Crystal, Symmetry, Case, Functional, Remark, Result
Pt₃Zn₂Al, P4/mmm, -, r²SCAN, "doubtful: the k-mesh, or the interpolation on it, may be too coarse", average DOS within approximately ±0.2 eV of the Fermi level 0.218 states/eV per atom
Si2CGe, P3m1, -3.6% uniaxial strain along [0001], GFN1-xTB (tight binding), -, average DOS within approximately ±0.2 eV of the Fermi level 0.052 states/eV per atom; energy difference ΔE with respect to the unstrained lattice 16.52 meV/atom; σ_uniaxial (tensile > 0) -8.799 GPa
TaVN2, P-6m2, -, GGA-PBEsol, doubtful, average DOS within approximately ±0.2 eV of the Fermi level 0.089 states/eV per atom
PtCrO₂, R3̄m, lattice fixed to that of PtCoO₂, GGA-PBEsol, -, average DOS within approximately ±0.2 eV of the Fermi level 0.236 states/eV per atom; spin polarization around the Fermi energy 15.87 %; maximum spin magnetic moment on a single atom 2.708 Bohr magnetons
ScMnCo, Imma, -, GGA-PBEsol, not the ground state, average DOS within approximately ±0.2 eV of the Fermi level 0.934 states/eV per atom; spin polarization around the Fermi energy 7.22 %; arithmetic mean of the Voigt and Reuss shear moduli 68.01 GPa; VRH Young's modulus 179.8 GPa; maximum spin magnetic moment on a single atom 0.868 Bohr magnetons
C54-titanium disilicide, -, -, LDA, -, average DOS within approximately ±0.2 eV of the Fermi level 0.361 states/eV per atom
NbWO₄, P6̄m2, +1.5% equibiaxial strain in (0001), r²SCAN+D3(BJ), -, average DOS within approximately ±0.2 eV of the Fermi level 0.412 states/eV per atom
Fe₂OSe, R3̄m, -, vdW-DF, not the ground state, average DOS within approximately ±0.2 eV of the Fermi level 0.814 states/eV per atom; mean Fermi velocity ⟨v_F⟩ 1.959 10⁵ m/s; spin polarization around the Fermi energy -40.69 %; maximum spin magnetic moment on a single atom 3.366 Bohr magnetons
zinc-blende SnGe, -, -, r²SCAN, doubtful, average DOS within approximately ±0.2 eV of the Fermi level 0.014 states/eV per atom
ZnP3, R-3m, -, GGA-PBEsol, -, average DOS within approximately ±0.2 eV of the Fermi level 0.513 states/eV per atom
TaWS₄, -, 2D slab, GGA-PBEsol, -, average DOS within approximately ±0.2 eV of the Fermi level 0.402 states/eV per atom
BiRuO₃, R3c, "ε = +2.4% along [0001], all other strain components zero", TPSS, -, average DOS within approximately ±0.2 eV of the Fermi level 0.679 states/eV per atom
RhCu, Cmmm, -, LDA, -, average DOS within approximately ±0.2 eV of the Fermi level 1.200 states/eV per atom; mean Fermi velocity ⟨v_F⟩ 3.631 10⁵ m/s
CsSb2, Fd-3m, -, r²SCAN, doubtful, average DOS within approximately ±0.2 eV of the Fermi level 0.893 states/eV per atom
ZrTiGe₂, Pmma, [010]–[001] shear strain: +4.5%, GGA-PBE, -, average DOS within approximately ±0.2 eV of the Fermi level 0.489 states/eV per atom; energy difference ΔE with respect to the unstrained lattice 3.065 meV/atom; shearing stress 1.168 GPa
Co₂Si (dicobalt silicide), Fm3̄m, -, LDA, -, average DOS within approximately ±0.2 eV of the Fermi level 1.455 states/eV per atom; mean Fermi velocity ⟨v_F⟩ 2.943 10⁵ m/s; spin polarization around the Fermi energy -29.25 %; maximum spin magnetic moment on a single atom 0.214 Bohr magnetons
MgFeO₃, R3̄, under uniaxial strain of -2% in the [0001] direction, LDA, -, average DOS within approximately ±0.2 eV of the Fermi level 0.542 states/eV per atom; spin polarization around the Fermi energy -99.99 %; maximum spin magnetic moment on a single atom 1.655 Bohr magnetons
ScNbPTe₂, R3m, -, LDA, -, average DOS within approximately ±0.2 eV of the Fermi level 0.696 states/eV per atom
W₅Co₃Pt₂, P4/mmm, [001]–[100] shear strain: +4.5%, revPBE, -, average DOS within approximately ±0.2 eV of the Fermi level 0.670 states/eV per atom
CrMoN₂, Pmm2, -, GGA-PBEsol, -, average DOS within approximately ±0.2 eV of the Fermi level 0.608 states/eV per atom; mean Fermi velocity ⟨v_F⟩ 3.612 10⁵ m/s
ZrNb₂MoN₄, Cm, +1% equibiaxial strain in (100), LAK, -, average DOS within approximately ±0.2 eV of the Fermi level 0.217 states/eV per atom
HfTiC₂, Pmmn, -, GGA-PBEsol, -, average DOS within approximately ±0.2 eV of the Fermi level 0.148 states/eV per atom
La₂NiSiS₆, P4/mmm, -, WC, -, average DOS within approximately ±0.2 eV of the Fermi level 0.348 states/eV per atom
Cu3Au-type Pt₃Zn, -, -, r²SCAN+rVV10, -, average DOS within approximately ±0.2 eV of the Fermi level 0.891 states/eV per atom